First-principles data

DFT-HSE06 run on (110)-oriented SnMoTi surface (space group I4/mmm), 4.4 Å thick finished: N(E) within ~0.2 eV of E_F = 0.592 states/eV per atom
DFT-HSE06 run on Ca2Pt2GaSn3 (space group Cm), (010) surface, 8.7 Å film finished: N(E) within ~0.2 eV of E_F = 0.327 states/eV per atom
HSE12 run on (110)-oriented NbTi surface (space group P4/mmm), 14.5 Å thick finished: N(E) within ~0.2 eV of E_F = 0.955 states/eV per atom
OFR2 run on Y2CoAl (space group P4/mmm) finished: N(E) within ~0.2 eV of E_F = 0.508 states/eV per atom, average v_F = 3.919 10⁵ m/s, spin polarization ratio near the Fermi energy = 4.95 %, maximum site-projected spin moment = 1.337 μ_B
DFT-PBEsol run on VMo3 (space group Immm) finished: N(E) within ~0.2 eV of E_F = 0.511 states/eV per atom, average v_F = 6.913 10⁵ m/s, Voigt–Reuss–Hill shear modulus = 113.9 GPa, Young's modulus (Voigt–Reuss–Hill average) = 298.5 GPa, ν_H = 0.310, polycrystalline longitudinal sound velocity = 6.579 km s⁻¹
HSE12 run on BiPdCa, (100) film, thickness t ≈ 11 Å (ordered-cell indices), Sb substitution at the outermost Bi sites finished: N(E) within ~0.2 eV of E_F = 0.218 states/eV per atom
DFT-r2SCAN run on (100)-oriented NiIr2Ca2 surface (space group Immm), 4.3 Å thick (remark: doubtful: the average over energy may be far from the value at the Fermi level itself, and can even change the other way) finished: N(E) within ~0.2 eV of E_F = 0.978 states/eV per atom
DFT-HSE06 run on AlAu (space group Pnma) finished: N(E) within ~0.2 eV of E_F = 0.197 states/eV per atom
vdW-DF2 run on (010)-oriented Al5WTi6 surface (space group Cmmm), 18.5 Å thick finished: N(E) within ~0.2 eV of E_F = 1.027 states/eV per atom
TM run on Ba3Au2Ge4, (001) film, about 9 Å thick (on the ordered crystal's own axes), with Ca for the outermost Ba finished: N(E) within ~0.2 eV of E_F = 0.680 states/eV per atom
DFT-PBEsol run on Ni5Ga4Al (space group P4/mmm), (101) surface, 8.5 Å film finished: N(E) within ~0.2 eV of E_F = 0.605 states/eV per atom
MS-B86bl run on (10-10)-oriented Ga3NiY3Si2 surface (space group P-62m), 5.9 Å thick finished: N(E) within ~0.2 eV of E_F = 0.315 states/eV per atom
rVV10 run on AgGeSeS2 (space group C2/m), sheet, 1L finished: N(E) within ~0.2 eV of E_F = 0.599 states/eV per atom
DFT-HSE06 run on (10-10)-oriented GaLa6Sb2 surface (space group P-62m), 22.1 Å thick finished: N(E) within ~0.2 eV of E_F = 1.045 states/eV per atom
DFT-r2SCAN run on (110)-oriented Mg4Sr surface (space group I4/m), 20.3 Å thick finished: N(E) within ~0.2 eV of E_F = 0.597 states/eV per atom
DFT-r2SCAN run on Sc3Rh4Zn (space group R-3m), (10-10) surface, 6.4 Å film finished: N(E) within ~0.2 eV of E_F = 0.441 states/eV per atom
WC run on MgY2 (space group P4/mmm), (110) surface, 7.8 Å film finished: N(E) within ~0.2 eV of E_F = 1.642 states/eV per atom
HISS run on (11-20)-oriented HfScN surface (space group P3m1), 8.0 Å thick finished: N(E) within ~0.2 eV of E_F = 0.518 states/eV per atom
r²SCAN+rVV10 run on AuAg2Sn (space group I-4m2) finished: N(E) within ~0.2 eV of E_F = 0.215 states/eV per atom, average v_F = 10.39 10⁵ m/s
DFT-HSE06 run on (010)-oriented Zr5CN4 surface (space group Immm), 4.6 Å thick (remark: doubtful) finished: N(E) within ~0.2 eV of E_F = 0.452 states/eV per atom
DFT-HSE06 run on AlAgZr (space group P-6m2) finished: N(E) within ~0.2 eV of E_F = 0.456 states/eV per atom, average v_F = 4.999 10⁵ m/s
DFT (LDA) run on (110)-oriented GaNi2Mg surface (space group P4/mmm), 4.1 Å thick (remark: doubtful) finished: N(E) within ~0.2 eV of E_F = 0.815 states/eV per atom
DFT-r2SCAN run on (10-10)-oriented InAuSc surface (space group P63/mmc), 8.3 Å thick finished: N(E) within ~0.2 eV of E_F = 0.592 states/eV per atom
SG4 run on (110)-oriented ZnTiZr4 surface (space group P4/mmm), 4.4 Å thick finished: N(E) within ~0.2 eV of E_F = 1.329 states/eV per atom